Simulation summary

Within PBEsol, monoclinic Ta₄NbV₂ (#11) is found to have a mean density of states in a window of roughly ±0.4 eV centred on EF of 1.424 states/eV per atom and a Ta₄Nb₃–Ta₄V₃ mixing energy (R3̄m endmembers as reference) of 10.33 meV/atom.

Within r2SCAN, monoclinic Ir₃Rh₁₅Al₁₆Ga₂ (#12) (closely spaced impurity pair) is found to have a mean density of states in a window of roughly ±0.4 eV centred on EF of 0.331 states/eV per atom and a pair interaction energy E_int (negative values indicate attraction) of 0.000 eV.

Pt_W in bcc tungsten (site fraction 1/32) was studied in SOGGA11, where its mean density of states in a window of roughly ±0.4 eV centred on EF equals 0.536 states/eV per atom.

Within HSE06, Zn_Mg in tetragonal Mg₂TaPt₃ (#123) (site fraction 1/8) is found to have a mean density of states in a window of roughly ±0.4 eV centred on EF of 0.333 states/eV per atom.

Within HSE06, neutral Zr_Os in trigonal ZrOsAs (#157) (periodic cell with 27 atoms) is found to have a mean density of states in a window of roughly ±0.4 eV centred on EF of 0.350 states/eV per atom.

Within PBEsol, Nb10Mo (C2/m) is found to have a mean density of states in a window of roughly ±0.4 eV centred on EF of 1.276 states/eV per atom.

tetragonal ZrCrB (#129) was studied in PBEsol, where its mean density of states in a window of roughly ±0.4 eV centred on EF equals 0.613 states/eV per atom.

trigonal Sc₆PtSn₂ (#157) was studied in r2SCAN-L, where its mean density of states in a window of roughly ±0.4 eV centred on EF equals 1.234 states/eV per atom.

triclinic Si₅CGe₄ (#1) was studied in LDA, where its mean density of states in a window of roughly ±0.4 eV centred on EF equals 0.062 states/eV per atom.

Within optPBE-vdW, Pt5S3Se5Te2 (P3m1) is found to have a mean density of states in a window of roughly ±0.4 eV centred on EF of 0.282 states/eV per atom.

orthorhombic BaCo₂S₃ (#63) was studied in r2SCAN+rVV10, where its mean density of states in a window of roughly ±0.4 eV centred on EF equals 0.494 states/eV per atom, its electron spin polarization in an energy window around EF equals -53.13 % and its largest atomic spin magnetic moment equals 2.301 μ_B.

Zr_Ti (site 2 of 3) in tetragonal Ti₅MoCo₄ (#123) (site fraction 1/20) was studied in PBEsol, where its mean density of states in a window of roughly ±0.4 eV centred on EF equals 1.061 states/eV per atom.

orthorhombic CuSbSnS₄ (#74) was studied in rMS-RPBEl, where its mean density of states in a window of roughly ±0.4 eV centred on EF equals 0.224 states/eV per atom.

Within r2SCAN, Sn_Bi in tetragonal FeBi₂ (#140) (site fraction 1/16) is found to have a mean density of states in a window of roughly ±0.4 eV centred on EF of 0.636 states/eV per atom, an electron spin polarization in an energy window around EF of -46.09 % and a largest atomic spin magnetic moment of 2.830 μ_B.

Within PBEsol, Co_Ni in hexagonal Hf₃PdNi₂Al₃ (#189) (x_Co = 25%) is found to have a mean density of states in a window of roughly ±0.4 eV centred on EF of 0.463 states/eV per atom.

hexagonal Laves phase HfFe₂ was studied in r2SCAN+rVV10, where its mean density of states in a window of roughly ±0.4 eV centred on EF equals 0.488 states/eV per atom, its electron spin polarization in an energy window around EF equals 4.23 % and its largest atomic spin magnetic moment equals 2.539 μ_B.

Li substituting for Ge in A15 Nb3Ge (Pm-3n) (1 in 8) was studied in AM05, where its mean density of states in a window of roughly ±0.4 eV centred on EF equals 1.136 states/eV per atom.

monoclinic HfNi₂Si₃ (#12) was studied in r2SCAN, where its mean density of states in a window of roughly ±0.4 eV centred on EF equals 0.333 states/eV per atom.

Within AM05, As_Sn (next to 2 Ge and 2 Si) in monoclinic ordered Sn₀.₂₅Ge₀.₆₂₅Si₀.₁₂₅ (#6) (x_As = 25%) is found to have a mean density of states in a window of roughly ±0.4 eV centred on EF of 0.218 states/eV per atom.

Within r2SCAN, Sb_Ti in CsCl-type TiCo (site fraction 1/16) is found to have a mean density of states in a window of roughly ±0.4 eV centred on EF of 0.608 states/eV per atom, an electron spin polarization in an energy window around EF of 68.47 %, a total spin magnetic moment of the cell of 15.66 μ_B and a largest atomic spin magnetic moment of 1.448 μ_B.

A neutral I interstitial in AgCu2I4 (P-42m) (28-atom cell) was studied in HSE06, where its mean density of states in a window of roughly ±0.4 eV centred on EF equals 0.597 states/eV per atom.

Neutral V_Te in trigonal Y₃AsTe₂ (#164) (periodic cell with 54 atoms) was studied in WC, where its mean density of states in a window of roughly ±0.4 eV centred on EF equals 0.487 states/eV per atom.

Within PBEsol, a neutral Ta vacancy (site 2 of 2) in Ta2WMoN4 (P3m1) (32-atom cell) is found to have a mean density of states in a window of roughly ±0.4 eV centred on EF of 0.256 states/eV per atom.

Ag_Pt (site 1 of 4) in monoclinic La₃YPt₈ (#8) (site fraction 1/24) was studied in PBEsol, where its mean density of states in a window of roughly ±0.4 eV centred on EF equals 0.497 states/eV per atom.

orthorhombic Nb₄MnFe₅Al₂ (#38) was studied in PBEsol, where its mean density of states in a window of roughly ±0.4 eV centred on EF equals 0.943 states/eV per atom, its electron spin polarization in an energy window around EF equals 19.70 %, its GH equals 107.2 GPa, its VRH-averaged elastic modulus E equals 274.9 GPa, its highest Γ-point phonon frequency of the simulation cell equals 449.9 cm⁻¹ and its largest atomic spin magnetic moment equals 1.568 μ_B.

Neutral V_S (site 2 of 4) in monoclinic TiMoS₂Se₂ (#6) (periodic cell with 24 atoms) was studied in LDA, where its mean density of states in a window of roughly ±0.4 eV centred on EF equals 0.403 states/eV per atom.

Within rMS-RPBEl, neutral S_Ni (site 1 of 2) in monoclinic Ni₂GaS₃ (#9) (periodic cell with 36 atoms) is found to have a mean density of states in a window of roughly ±0.4 eV centred on EF of 0.682 states/eV per atom.

Ni_Al in hexagonal ZrPt₃Al₂ (#194) (site fraction 1/12) was studied in r2SCAN+rVV10, where its mean density of states in a window of roughly ±0.4 eV centred on EF equals 0.375 states/eV per atom.

Within r2SCAN, neutral Fe_Nb in tetragonal NbFeNiGa (#119) (periodic cell with 32 atoms) (remark: doubtful: the cells may be in different spin or electronic states, so their differences needn't come from the stated change) is found to have a mean density of states in a window of roughly ±0.4 eV centred on EF of 0.735 states/eV per atom and a total spin magnetic moment of the cell of 17.83 μ_B.

Within HSE12, Cu_Ni (9-fold site) in trigonal MgScNi (#157) (site fraction 1/9) is found to have a mean density of states in a window of roughly ±0.4 eV centred on EF of 0.568 states/eV per atom.

Within optB88-vdW, orthorhombic In₂Ag₂Au₂BiSb (#38) is found to have a mean density of states in a window of roughly ±0.4 eV centred on EF of 0.395 states/eV per atom.

S_C (site 2 of 2) in orthorhombic Ti₃MoC₃ (#63) (site fraction 1/12) was studied in r2SCAN, where its mean density of states in a window of roughly ±0.4 eV centred on EF equals 0.377 states/eV per atom.